{"compound": "gas-phase reaction FeCpCl(CO)2 → FeCpCl(CO) + CO", "method": "a collision-limit estimate on CCSD(T)//PBE0-D3(BJ)", "remark": "not checked against measurements; a ground state's spin is unsure; a large T1 diagnostic", "common logarithm of an upper bound on the high-pressure-limit rate constant in s⁻¹ at 200 °C": 4.4, "common logarithm of an upper bound on the high-pressure-limit rate constant in s⁻¹ at 300 °C": 7.0, "common logarithm of an upper bound on the high-pressure-limit rate constant in s⁻¹ at 400 °C": 8.8}
{"compound": "a single Ir adatom at an A step (with a square microfacet) of Rh(111)", "method": "transition-state theory on r²SCAN+rVV10 with PBEsol's prefactor", "remark": "this method missed its lab check on barriers; the adatom is metastable, as it's lower once it enters or rearranges the surface; the slab's magnetism may be an artefact", "on-terrace surface-diffusion hopping rate per path at 25 °C [s⁻¹]": 2.6e+08, "on-terrace surface-diffusion hopping rate per path at 100 °C [s⁻¹]": 1.6e+09, "on-terrace surface-diffusion hopping rate per path at 250 °C [s⁻¹]": 1.3e+10, "on-terrace surface-diffusion hopping rate per path at 400 °C [s⁻¹]": 4.1e+10}
{"compound": "OH* → H* + O* on Si-terminated tetragonal MoSi2(112)", "method": "RPBE//rev-vdW-DF2", "remark": "not checked against measurements", "Δ_rE for separately adsorbed species [eV]": 0.15}
{"compound": "a-Si3N4 with 4.3 NH2/nm² and 4.3 NH/nm²", "system": "reaction N-H* + MoCl5 → N-MoCl4* + HCl at a full inhibitor layer of butanoic acid (bound by nPrCOOH + NH2* → C4H7O2* + NH3; 4.3 per nm²), 1.16 nm² cell, gas at 10 Pa", "method": "transition-state theory on rev-vdW-DF2//r²SCAN+rVV10", "remark": "not checked against measurements; from a constrained structure, not a true saddle; its edge-sharing tetrahedra may be unusually reactive; its electronic state is in doubt; one patch of a glass that a learned potential made; the slab has a lower form; with estimated vibrations", "Arrhenius E_a of the reaction from the adsorbed state at 400 °C [eV]": 1.87, "log10 of the rate constant from the adsorbed state in s⁻¹ at 400 °C": -3.3}
{"compound": "first transition state in the aqueous cleavage of the Si-O bond of Si(OSiH3)2F-OSiH3 (a cluster model of SiO2) by F⁻ with NH4⁺", "system": "3 further explicit waters, etchant at 1 mol/L, its parts already together, associative path; at this point: Si-F forms", "method": "ωB97M-V/SMD//B3LYP-D4", "Wiberg bond order (WBO) of the silicon–oxygen bond to the leaving group": 0.72, "net atomic charge of the silicon centre from intrinsic atomic orbitals [e]": 1.97, "IAO atomic charge on the departing O atom [e]": -1.02, "WBI of the forming Si–F bond": 0.15}
{"compound": "slab model of the tetragonal ZrO2 (101) surface (P42/nmc, free-standing, 5 cation layers)", "system": "indexed on a 3.6 × 3.6 × 5.2 Å cell, with 3 NH3 taken up on each face per 45 Å² cell", "method": "one-shot HSE06 on r²SCAN+rVV10 orbitals and geometries", "remark": "not checked against measurements; it may have no barrier to the lower form; sensitive to the arrangement of H; only metastable; the k-mesh can miss a band edge", "bulk-referenced electron affinity (average of the two surfaces) [eV]": 0.48}
{"compound": "α-Al2O3", "space_group": "R-3c", "system": "manganese substituting for aluminum (Mn_Al), charge -1, 5 unpaired electrons, no free-carrier scattering, 1e20 defects/cm³, averaged over directions", "method": "PBEsol (partly with r²SCAN force constants) + T-matrix and Boltzmann transport", "remark": "the same calculation in r2SCAN missed its lab check on dopants that give free carriers; the defect's scattering is probably a little low; leaves out scattering by the defect's spin or reorientation", "lattice thermal conductivity κ_L at 200 K [W/m·K]": 50.7, "lattice thermal conductivity κ_L at 400 K [W/m·K]": 21.6, "lattice thermal conductivity κ_L at 600 K [W/m·K]": 14.4}
{"compound": "reaction MoH2Cp2* + H* → MoH2(Cp)* + CpH* on Mo/N-terminated β-Mo2N(001)", "method": "optB88-vdW//rev-vdW-DF2", "remark": "the same calculation in rev-vdW-DF2 missed its lab check; the saddle is only one stage's, and another may be higher; DFT didn't follow the whole path", "transition-state energy relative to the separately adsorbed reactants [eV]": 1.45}
{"compound": "C at a Σ = 7 (0001) twist boundary in hcp Ru", "system": "most stable interstitial site, one solute atom per 1.33 nm²", "method": "r2SCAN", "remark": "this method missed its lab check", "impurity segregation energy, bulk Ru interstitial site as zero (negative = exothermic segregation) [eV]": -1.36}
{"compound": "single Al adatom on suspended graphene with a six-atom vacancy formed by removing one hexagonal ring", "method": "rev-vdW-DF2 on r²SCAN+rVV10 geometries", "remark": "the same calculation in r2SCAN+rVV10 missed its lab check", "adsorption energy at the most stable site, relative to the isolated atom (positive = bound) [eV]": 6.82, "energy relative to an adatom on the pristine sheet at its deepest site [eV]": -5.68}
{"compound": "clean molybdenum (110) surface", "system": "ordered monolayer of the phosphonic acid C11H25O4P (R-PO(OH)2 → RPO3H* + ½ H2, R = 11-hydroxyundecyl), 4.09 molecules per nm², 2 per cell", "method": "rev-vdW-DF2", "remark": "this kind of calculation missed its lab check; such changes were mostly too negative", "change in work function after coating (Δφ) [eV]": -1.91}
{"compound": "polar orthorhombic (Pca21) Hf0.5Zr0.5O2 with La on 6.25% of the cation sites and compensating vacancies on 1.56% of the O sites", "system": "(001) film at +1% biaxial strain, one quasi-random Hf15Zr15La2O63 cell, uniform polarization reversal with the polar and spacer layers swapping roles", "method": "HSE06 on r²SCAN+rVV10 geometries", "remark": "not checked against measurements; may be too low, as this method's own top may lie elsewhere", "barrier height for polarization switching [meV per formula unit]": 20.1}
{"compound": "gaseous SbF2Cl⁻", "system": "doublet, anion of: chlorodifluoroantimony", "method": "ωB97X-D3(BJ)", "shortest center-to-ligand Sb-F distance [Å]": 1.935, "maximum centre-to-ligand Sb–F distance [Å]": 2.034, "Sb-Cl internuclear distance [Å]": 2.634, "minimum bond angle θ(Cl–Sb–F) [°]": 86, "θ_max(Cl–Sb–F) [°]": 172, "θ(F–Sb–F) [°]": 86}
{"compound": "amorphous HfO2 with 6.7 OH/nm²", "system": "reaction O-[C3H7Cl2Si]* + Hf(NMe2)4 → O-Hf(NMe2)3* + [C3H7Cl2Si]NMe2* (Hf(NMe2)4 = tetrakis(dimethylamido)hafnium) at a full inhibitor layer of trichloro(propyl)silane (bound by Si(nPr)Cl3 + H* → SiC3H7Cl2* + HCl; 2.5 per nm²), 1.19 nm² cell, gas at 10 Pa", "method": "transition-state theory on HSE06-D3(BJ)//r²SCAN+rVV10", "remark": "not checked against measurements; one patch of a glass that a learned potential made; with estimated vibrations", "log10 of the rate constant from the adsorbed state in s⁻¹ at 250 °C": -19.1}
{"compound": "beta-PtI2", "method": "rev-vdW-DF2", "shortest I-Pt interatomic distance [Å]": 2.619}
{"compound": "gas-phase dissociative electron attachment e⁻ + disilazane → NSi2H6⁻ + H", "method": "ωB97M-V//ωB97X-D3(BJ)", "remark": "not checked against measurements", "thermochemical threshold at 0 K [eV]": 1.69}
{"compound": "rs-AlN with 16.7 cation% Mg and 8.33 cation% Ta", "system": "stress-free, one quasi-random Al36Mg8Ta4N48 cell", "method": "r2SCAN", "remark": "the same calculation in r2SCAN+rVV10 missed its lab check", "relative energy (wurtzite phase = 0) [meV per formula unit]": 226.9}
{"compound": "clean (110) facet of rutile-structured SnO2", "system": "ligand transfer O* + CCl4 → O-CCl3* + Cl*, which hands Cl to a top Sn atom (originally bonded to 5 O), 1.29 nm² cell", "method": "r²SCAN+rVV10", "remark": "other bonds change too; sensitive to the slab's thickness", "difference in zero-point vibrational energy between the product and the separated reactants [eV]": 0.06}
{"compound": "a 2-atom Co cluster on TiN(111), with a full layer of O in the places of the next N", "system": "unreacted with the surface", "method": "r²SCAN+rVV10", "remark": "this method missed its lab check; its magnetic state differs between methods; an idealized termination", "energy of the heaped or upright form less the flat-lying form [eV]": 0.73}
{"compound": "Si(100)-p(2×2) (clean, buckled dimers)", "system": "F atom (bonded to Ta; F-Ta 1.88 Å; one of 3 alike) of intact adsorbed TaF5, coverage 0.85 per nm²", "method": "r²SCAN+rVV10", "remark": "partly dissociated, with a bond stretched by over 18%", "height z (z = 0 at the top heavy atom of the adsorbate-free surface) [Å]": 2.1}
{"compound": "intermediate in the aqueous cleavage of the Zn-O bond of Zn(OH)(H2O)2-OZn(OH)(H2O)2 (a cluster model of an oxide of In, Ga, Zn or Sn, such as IGZO or ITO) by HF", "system": "3 further explicit waters, etchant at 1 mol/L, a path on which the metal first binds the new group; at this point: with the bond whole and a new group other than water on the metal", "method": "B3LYP-D4/C-PCM", "d(Zn–O) for the bond to the leaving group [Å]": 1.999, "new-bond length d(Zn–F) [Å]": 1.900, "angle between the newly bound group and the leaving group at the reaction center [°]": 114}
{"compound": "ZnSe", "system": "vacancy-hydrogen pair (V_Se–H_i), charge +1, C2v symmetry, local vibrational mode: the 3rd highest of 3, a bend or wag of H across its bonds to Zn and Zn", "method": "HSE06 at r²SCAN's lattice", "harmonic mode frequency ω (64-site supercell, Brillouin zone sampled at one point) [cm⁻¹]": 592}
{"compound": "the reaction CHNH* → CH* + NH* on Si-terminated TiSi(210) (axes b < c < a)", "method": "r²SCAN+rVV10//rev-vdW-DF2", "remark": "not checked against measurements", "Δ_rE for separately adsorbed species [eV]": -0.98}
{"compound": "intermediate of the gas-phase ligand exchange Ni(CH2CHCH2)Cp + AlH(CH3)2 → NiHCp + Al(CH2CHCH2)(CH3)2", "system": "singlet, with both the old and the new bonds", "method": "ωB97X-D3(BJ)", "Ni–C distance (bond broken in the reaction) [Å]": 2.03, "Mayer bond order of the Ni–C bond broken in the reaction": 1.15, "Al–H distance (bond broken in the reaction) [Å]": 1.83, "Mayer bond order of the Al–H bond broken in the reaction": 0.34, "distance between the Ni and H atoms that become bonded in the reaction [Å]": 1.50, "Ni-H Mayer bond order (bond formed by the reaction)": 0.65}
{"compound": "AlF3(a) → AlF2(a) + F(a) on the Ir(111) facet", "method": "harmonic transition-state theory on optB88-vdW//rev-vdW-DF2", "remark": "the same calculation in rev-vdW-DF2 missed its lab check on barriers", "log10 of the forward rate constant in s⁻¹ at 200 °C": 1.2, "log10 of the forward rate constant in s⁻¹ at 300 °C": 3.2, "log10 of the forward rate constant in s⁻¹ at 400 °C": 4.7, "log10 of the reverse rate coefficient in s⁻¹ per surface site at 300 °C, for unit coverages of the reacting species": 11.9, "log10 γ at 300 °C, γ = reaction probability per gas-surface collision": -2.6}
{"compound": "oxidation of GeH(SiH3)(OH)–SiH3 (SiGe model cluster) at the Ge–Si bond by CH3COOOH(aq)", "system": "3 further explicit waters, etchant at 1 mol/L, multistep oxidation", "method": "r²SCAN-D4/SMD//B3LYP-D4", "remark": "this method missed its lab check; the change with temperature is unreliable; ωB97M-V's barriers for Ge and SiGe are far above those from measured etch rates", "common logarithm of the transition-state theory (TST) rate per bond per second in 1 molar etchant at 80 °C": 1.2}
{"compound": "polar orthorhombic (Pca21) ZrO2 with Sc on 6.25% of the cation sites and compensating vacancies on 1.56% of the O sites", "system": "stress-free, one quasi-random Zr30Sc2O63 cell, single domain, axis 1 the long one and 3 along the polarization as counted from fluorite", "method": "r²SCAN+rVV10", "remark": "not checked against measurements", "second-order elastic constant C44 [GPa]": 81, "second-order elastic constant C55 [GPa]": 81, "second-order elastic constant C66 [GPa]": 115}
{"compound": "InGaZnO4", "space_group": "P2/m", "system": "platinum substituting for gallium (Pt_Ga), with its cations ordered, net spin 1 μB at charge 0 and 0 μB at charge -1", "method": "r²SCAN + one-dimensional multiphonon theory with HSE06 coupling", "remark": "from an extrapolated curve; other routes probably dominate; such values missed their lab check badly, and real capture can be far faster", "hole trapping cross-section at 300 K, direct multiphonon mechanism, trap charge -1 before capture [cm²]": 1.5e-16}
{"compound": "anatase TiO2", "space_group": "I41/amd", "system": "interstitial Cr", "method": "r²SCAN with HSE06 band edges", "remark": "a lower state may be missing; less sure for a partly filled d or f shell; the host's gap is unsure", "(4+/3+) transition level above the valence band [eV]": 2.48, "(4+/3+) transition level below the conduction band [eV]": 1.15, "(3+/2+) triple donor level above the valence band [eV]": 3.22, "(3+/2+) triple donor level below the conduction band [eV]": 0.41}
{"compound": "pristine Cu(111)", "system": "inhibitor layer of 2,2,6,6-tetramethyl-3,5-heptanedione (enol) (bound by Hthd → C11H19O2* + ½ H2), 1.48 nm² cell, 0.7 molecules per nm²", "method": "r²SCAN+rVV10", "average O-Cu distance in the surface bonds [Å]": 2.15, "mean Bader charge of the largest adsorbed fragment of a molecule [e]": -0.78, "shift in the slab cell's dipole moment on inhibitor coverage, relative to the uninhibited surface (positive end towards vacuum counted as positive) [e Å]": 0.94}
{"compound": "3C-SiC", "space_group": "F-43m", "system": "Ge on Si's site, neutral", "method": "r2SCAN", "diagonal element of the isotropic on-site force-constant matrix of Ge [eV/Å²]": 25.4}
{"compound": "gaseous WHCp2Cl", "method": "ωB97X-D3(BJ)", "μ [D]": 4.78}